* Ba3Cu2Zn2Sb4 (No. 164): r2SCAN+rVV10 interband ε_2 at 3 eV 13, interband ε_2 at 5 eV 8.9
* WMo6 (No. 139): r²SCAN Drude plasma frequency 7.80 eV, √⟨v_F²⟩ 8.39 ×10⁵ m/s, interconnect figure of merit ρλ 7.27 ×10⁻¹⁶ Ω m²
* YRhBN (No. 129): r²SCAN mean ε2 over 800–2500 nm (interband only, no Drude term) 21
* Ti6Ge2Si (No. 189): r²SCAN free-carrier plasma energy without interband screening 2.63 eV, smallest principal Drude plasma energy ħω_p 1.67 eV, first (lowest) plasmon energy 18.16 eV, plasmonic figure of merit −ε′/ε″ at 633 nm 0.23, α_s (opaque sample) 45 %, daylight transmittance of a 10 nm film 33 %